cristobalite-like GeSe₂(101) surface (I4̄2d), terminated by a half-occupied layer of Se over Se and Ge / r²SCAN+rVV10 / E − E_VBM of occupied surface states: 0.16 eV / unoccupied surface-state depth (Ec − Ess): 0.11 eV / mean tensile surface stress (τ11 + τ22)/2: -0.3 N/m
3C-GaP, O–H complex (O(P)–Hᵢ) / HSE06 / metastable transition level ε(2+/1+) measured from the VBM: 0.79 eV / metastable transition level ε(2+/1+) measured down from the CBM: 1.45 eV / metastable transition level ε(1+/0) measured from the VBM: 0.39 eV / metastable donor ionization energy (1+/0): 1.84 eV
Bi4Ta2O11 (P-1), (001) surface, ending in half a plane of O over O, from the bulk band edges / r2SCAN / ionisation energy: 6.91 eV
orthorhombic KSmF₄ (potassium samarium fluoride) (Pnma), (102) facet, terminated by F over KF, from the bulk band edges / HSE06 (remark: 4f levels left out) / ionisation energy: 8.97 eV
tetragonal Ba₄SrO₅ (barium strontium oxide) (I4/m), F incorporated on the O sublattice (F(O)), 2b position, fractional coordinates 0, 0, 0.5 / r²SCAN with HSE06 band edges / transition level ε(1+/0) measured from the VBM: 3.49 eV / donor ionization energy (1+/0): 0.00 eV
diamond cubic Si (Fd3̄m), As–Se complex (As(Si)–Se(Si)) / HSE06 (remark: at or just beyond a band edge in HSE06) / transition level ε(2+/1+) measured from the VBM: -0.04 eV / transition level ε(2+/1+) measured down from the CBM: 1.19 eV
tetragonal Cu₂InGaTe₄ (copper indium gallium telluride) (I4̄), (101) facet, terminated by Cu over Te and Cu, from the bulk band edges / r²SCAN+rVV10 / ionisation energy: 4.80 eV
ScInS2 (R-3m), In vacancy / r²SCAN with HSE06 band edges / acceptor ionization energy (0/1−): 0.00 eV / transition level ε(0/1−) measured down from the CBM: 0.83 eV